Computed values

r²SCAN run on Sc3Hf2Sn3 (P63/mcm) finished: shear modulus = 55 GPa, Young modulus = 139 GPa
r2SCAN+rVV10 run on KLa3TeSe2 (P4/nmm) finished: E_f = -1.8 eV per atom
r2SCAN+rVV10 run on La3GaTe2 (Fddd) finished: shear modulus = 29 GPa, Young modulus = 73 GPa
r²SCAN run on ReCoP (Pnma), (112) surface plane finished: workfunction = 4.7 eV
the study of adsorption in HSE06+D4 (starting from r2SCAN's structures) run on Sc2GeSe (R-3m), (10-14) surface finished: adsorption energy of oxygen from HSE06 with the D4 dispersion correction = -0.81 eV
r2SCAN+rVV10 run on In7GaP8 (F-43m) finished: average volume per atom = 25 A^3/atom
r2SCAN+rVV10 run on AgCuBeSiTe4 (I-4) finished: E_f = -0.2 eV per atom
r²SCAN run on Li2CdCl4 (Fd-3m) finished: r2SCAN-calculated ε_inf = 2.99
r²SCAN run on Zr2RuPd2Pb2 (I4/mmm), (001) surface plane finished: surface formation energy = 0.2 J/m^2
HSE06 run on BaCd2O3 (Immm) finished: calculated band-gap energy = 1.6 eV
r²SCAN run on OsSeS (Pmn21), (110) surface plane finished: surface formation energy = 1.1 J/m^2
r²SCAN run on La6GeTe7 (P21), (102) surface plane (remark: on (102), next to La) finished: DFT-r2SCAN reaction barrier for H2 dissociation from the adsorbed molecular precursor = 0.05 eV, r2SCAN saddle-point energy for H2 dissociation = -0.11 eV